Simulation summary

| formula | functional | remark | result |
|---|---|---|---|
| Ca3AsN(100) on top of SiC2N4(110) | r2SCAN+rVV10 with HSE06 band edges | - | valence band offset ΔE_v (positive if lower in SiC2N4) 2.06 eV; conduction band offset ΔE_c (positive if lower in SiC2N4) -1.87 eV |
| Mo3Ga(100) contact on PtS(101) | r2SCAN+rVV10 with HSE06 band edges | this method failed a lab check: a barrier's change between two metals on one substrate | n-type Schottky barrier 0.68 eV; p-type Schottky barrier 0.89 eV |
| Sn(100)/rutile-type TiO2(101) interface | r2SCAN+rVV10 with HSE06 band edges | - | n-type Schottky barrier 0.35 eV |
| NiP3 on Si(110) | r2SCAN with HSE06 band edges | this method failed its lab check | n-type Schottky barrier 0.27 eV; p-type Schottky barrier 0.85 eV |
| Ta2Si(101)/Ba2OTe(001) | r2SCAN+rVV10 | this method failed a lab check: work of separation | work of separation per unit area 0.97 J m⁻² |
| β-AlGa0.75In0.25O3–β-Ga2O3 heterointerface, (001) orientation, at the in-plane lattice constant of β-AlGa0.75In0.25O3 | a dielectric-dependent hybrid with spin–orbit coupling | this method failed a lab check: barrier for holes | valence band offset ΔE_v (positive if lower in β-Ga2O3) -0.135 eV |
| ZrSi2(010)/KPrO2(10-14) | r2SCAN+rVV10 | - | shortest distance across the interface 2.10 Å; interface dipole potential 2.41 eV |
| HoTl(110) contact on MnO(100) | r2SCAN+rVV10 with HSE06 band edges | this method failed a lab check: a barrier's change between two metals on one substrate; 4f levels left out | n-type Schottky barrier 0.46 eV; p-type Schottky barrier 2.55 eV |
| CoSn2(101)/Ta2Ni(101) | r2SCAN+rVV10 | - | work of separation per unit area 3.66 J m⁻²; shortest distance across the interface 2.42 Å; contact potential V_c -0.10 eV |
| ScAlN2(110)/Fe(110) | r2SCAN+rVV10 | an idealized interface; this method failed its lab check | relaxed-ion interfacial 1/C -0.9 m²/F; relaxed-ion EOT penalty -0.3 Å |
| CsF(100) on top of LuPO4(110) | r2SCAN+rVV10 with HSE06 band edges | - | valence band offset ΔE_v (positive if lower in LuPO4) -0.42 eV; conduction band offset ΔE_c (positive if lower in LuPO4) -1.36 eV |
| TiSi2(001) (Fddd)/InP(110) | r2SCAN+rVV10 | - | shortest distance across the interface 2.21 Å; interface dipole potential -1.18 eV |
| ScPt(110)/RuGe(110) | r2SCAN+rVV10 | this method failed a lab check: work of separation | work of separation per unit area 3.39 J m⁻² |
| Ta3B4 on AlGaSb2(110) | r2SCAN with HSE06 band edges | this method failed its lab check | n-type Schottky barrier 0.26 eV; p-type Schottky barrier 0.58 eV |
| ZrTe2–1L SnS interface | r2SCAN+rVV10 with HSE06 band edges | this method failed a lab check: a barrier's change between two contacts, against spectra | n-type Schottky barrier 1.76 eV; p-type Schottky barrier 0.378 eV |
| TaB(001)/ScB12(111) | r2SCAN+rVV10 | - | work of separation per unit area 4.82 J m⁻²; shortest distance across the interface 1.73 Å; contact potential V_c -1.95 eV |